| Crystal | Symmetry | Theory | Drude plasma energy ħΩ_p [eV] | rms Fermi velocity ⟨v_F²⟩^(1/2) [×10⁵ m/s] | Figure of merit ρ$_{0λ}$ [×10⁻¹⁶ Ω m²] | Smallest principal plasma frequency [eV] | Maximum plasma frequency [eV] | Best-axis ρλ [×10⁻¹⁶ Ω m²] |
|---|---|---|---|---|---|---|---|---|
| Sr$_3$YTi$_2$O$_9$ | No. 164 | r2SCAN | 1.33 | 1.74 | 52.3 | 1.02 | 1.46 | 44.3 |